Calculated properties

Task: estimate the optB88-vdW on rev-vdW-DF2 geometries result for an ordered monolayer of the carboxylic acid C5H10O2 (R-COOH → RCOO* + ½ H2, R = butyl) on bare β-Mo2N(001) (5.54 molecules per nm², 1 per cell) (remark: not checked against measurements; r2SCAN+rVV10's magnetism here may be an artefact; noisy by about 0.05 eV).
Answer: work function of the uncoated surface 4.15 eV

Q: What does r²SCAN+rVV10 on rev-vdW-DF2 geometries give for an ordered monolayer of the amine C18H39N (R-NH2 → RNH2*, R = octadecyl) on bare Ag(111) substrate (5.56 molecules per nm², 2 per cell) (remark: not checked against measurements)?
A: The work function of the uncoated surface is 4.53 eV.

Task: estimate the optB88-vdW on rev-vdW-DF2 geometries result for an ordered monolayer of the carboxylic acid C11H5F17O2 (R-COOH → RCOO* + ½ H2, R = 1H,1H,2H,2H-perfluorodecyl) on bare NiAl(110) (2.89 molecules per nm², 1 per cell) (remark: not checked against measurements; noisy by about 0.05 eV).
Answer: work function of the uncoated surface 4.90 eV

Task: estimate the r²SCAN+rVV10 on rev-vdW-DF2 geometries result for an ordered monolayer of the thiol C18H38S (R-SH → RS* + ½ H2, R = octadecyl) on bare Ti(0001) substrate (3.85 molecules per nm², 2 per cell) (remark: not checked against measurements; r2SCAN+rVV10's magnetism here may be an artefact).
Answer: work function of the uncoated surface 4.63 eV

Q: What does r²SCAN+rVV10 on rev-vdW-DF2 geometries give for an ordered monolayer of the carboxylic acid C11H5F17O2 (R-COOH → RCOO* + ½ H2, R = 1H,1H,2H,2H-perfluorodecyl) on bare Al(111) substrate (3.63 molecules per nm², 1 per cell) (remark: not checked against measurements)?
A: The work function of the uncoated surface is 4.17 eV.

Q: What does optB88-vdW on rev-vdW-DF2 geometries give for an ordered monolayer of the amine C12H27N (R-NH2 → RNH2*, R = dodecyl) on bare Pt(111) (5 molecules per nm², 1 per cell) (remark: not checked against measurements; noisy by about 0.05 eV)?
A: The work function of the uncoated surface is 5.99 eV.

Task: estimate the optB88-vdW on rev-vdW-DF2 geometries result for an ordered monolayer of C6H6O (R-OH → RO* + ½ H2, R = phenyl) on bare Ni(111) substrate (4.81 molecules per nm², 2 per cell) (remark: not checked against measurements; noisy by about 0.05 eV).
Answer: work function of the uncoated surface 5.38 eV

Task: estimate the r²SCAN+rVV10 on rev-vdW-DF2 geometries result for an ordered monolayer of the amine C6H7N (R-NH2 → RNH2*, R = phenyl) on bare Cu(110) substrate (3.72 molecules per nm², 1 per cell) (remark: not checked against measurements).
Answer: work function of the uncoated surface 4.55 eV